Computed values

* h-BN, substitutional C impurity at the B site neighboring a substitutional Si impurity at the B site, at the measured lattice, charge +1, spin 1/2, about C1 symmetry, nucleus: N with 3 B at 1.45 Å, 3.0 Å from the atom with the most spin: PBEsol on HSE06 geometries isotropic part of the nitrogen-14 hyperfine tensor 14.4 MHz, ¹⁴N anisotropic hyperfine constant b (A∥ = a + 2b) 3.99 MHz, ¹⁴N NQCC 0.25 MHz, net unpaired spin inside the atomic Voronoi polyhedron 0.088 electrons
* reaction WCl₅(g) + 5/2 SiH₄(g) → W(s) + 5/2 SiCl₂(g) + 5 H₂(g), per W atom deposited: RPBE//rev-vdW-DF2 (remark: this method missed its lab check, putting depositions too far uphill) electronic energy of reaction 0.33 eV, Δ_rG at 200 °C, p_i = 1 bar for every gas -2.37 eV, Δ_rG at 300 °C, p_i = 1 bar for every gas -2.88 eV, Δ_rG at 400 °C, p_i = 1 bar for every gas -3.39 eV
* aqueous conversion of [Ti(NO3)(H2O)5]²⁺ (pentagonal bipyramidal, doublet, ligand bound by 2 O) to [Ti(NO3)(H2O)6]²⁺ (square antiprismatic, doublet, ligand bound by 2 O), balanced by liquid water; ligand, in any protonation state: nitrate: PBE0-D3(BJ)/SMD//B3LYP-D4 with no outer waters (remark: not checked against measurements) ΔG°(25 °C) 27.7 kJ mol⁻¹
* amorphous In-Ga-Zn oxide (In:Ga:Zn = 5:1:3), O atom (neighbours In at 2.12 Å (which has 6 O), In at 2.24 Å (6 O), In at 2.24 Å (6 O), Zn at 2.48 Å (5 O)), defect-free, quenched sample 6, 1 eV broadening, energy scale calibrated to ZnO's measured peak: r2SCAN with a full core hole (remark: such values missed their lab check; a learned potential made the glass) oxygen K-edge XAS onset (0.25 Mb cross-section threshold) 531.22 eV, absorption-weighted mean photon energy ⟨E⟩ at the O K edge from 528 to 548 eV 537.90 eV, O K-edge NEXAFS peak position (1st of 4) 532.9 eV, O K-edge XAS peak position (peak 2 of 4) 537.0 eV, photon energy at the 3rd of 4 O K-edge absorption maxima 538.9 eV, O K-edge XANES peak energy (peak 4 of 4) 544.0 eV
* bixbyite In₂O₃, substitutional Ir impurity at the In site, charge +3, spin 3/2, on the In site with 6 O at a mean 2.18 Å, about S6 symmetry, nucleus: In with 6 O at 2.16 to 2.24 Å, 5.08 Å from the atom with the most spin, mean of 6 alike: DD-PBE0 on HSE06 geometries NQCC of ¹¹⁵In 158 MHz, net unpaired spin inside the atomic Voronoi polyhedron 0.000 electrons
* reaction Ru(EtCp)2* → Ru(cyclo[C(CH2CH2)CHCHCHCH])(EtCp)* + H* on Ru(10-11): harmonic transition-state theory on rev-vdW-DF2 (remark: this method missed its lab check on barriers; an adsorbate's ring lies on the surface, and has nearly left its metal) log10 of the reverse rate constant in s⁻¹ at 300 °C, per site at unit coverages -16.1
* rs-ZnO with 4.17 cation% Li and 4.17 cation% Sc, fully relaxed, single Zn₄₄Li₂Sc₂O₄₈ SQS: r2SCAN+rVV10 (remark: not checked against measurements) lattice parameter a 4.258 Å
* HfZrO₄ (Pc, monoclinic), O self-interstitial, spin-polarized, total moment 0 μB at charge state +2 and 1 μB at charge state +1, not the lowest-energy structure but a metastable one at charge state +2: DFT (r2SCAN) (remark: one charge is never the lowest (negative U); one vibration describes it poorly; one charge would lose its carrier to a band; the host also self-traps holes; such barriers missed their lab check, and real ones can be far lower) classical barrier to hole trapping by the defect in charge state +1, from configuration-coordinate curves 0.70 eV
* clean InN (101̄0), reaction Ga(C2H5)3(g) → Ga(C2H5)2* + C2H5* (dissociative adsorption; Ga(C2H5)2 goes to the N atom and C2H5 to the In atom) at two top atoms that face each other across a trough (bare In and bare N), lateral cell area of 1.61 nm²: RPBE//r2SCAN+rVV10 (remark: not checked against measurements) reactant adsorption energy (negative if bound) -0.37 eV, reaction energy ΔE, separated reactants → product -0.75 eV
* InGaZnO₄ (P2/m, monoclinic), substitutional N impurity at the O site neighboring a Zn vacancy, ordered cation arrangement, at the O site with 2 Ga and 2 Zn nearest neighbours, mean distance 1.99 Å, net magnetization 1 μB in charge state +2 and 2 μB in charge state +1, metastable structure in charge state +2: DD-r2SCAN (remark: the same atoms are lower as another defect; such values missed their lab check) ΔE_rel at q = +2, initial geometry q = +1 1.65 eV, dimensionless Huang–Rhys coupling constant S for the defect relaxing in charge state +2 from its charge +1 geometry 68, ħω_eff, charge state q = +2, along the +2/+1 configuration coordinate 22 meV, ΔE_rel at q = +1, initial geometry q = +2 1.93 eV, dimensionless Huang–Rhys coupling constant S for the defect relaxing in charge state +1 from its charge +2 geometry 68, ħω_eff, charge state q = +1, along the +2/+1 configuration coordinate 26 meV
* Ta₂Si (I4/mcm, tetragonal), freestanding 0.98-nm-diameter nanowire oriented along the [001] direction, 24-atom Ta₁₆Si₈ repeat unit: DFT (r2SCAN) broken-bond fraction of the ideal bulk-truncated structure (bulk bonds ≤ 3.16 Å) 24 %, proportion of under-coordinated atoms in the unrelaxed, as-cut geometry 71 %
* the reaction MoBr4* → MoBr3* + Br* on Si-terminated Mo3Si(110) precovered with 7.4 Cl per nm², 1.35 nm² cell: optB88-vdW//rev-vdW-DF2 (remark: the same calculation in rev-vdW-DF2 missed its lab check on clean surfaces' barriers; the layer rearranges into a higher form than its reference, and a lower one may exist) forward barrier E_a,fwd, referenced to the adsorbed reactant 0.36 eV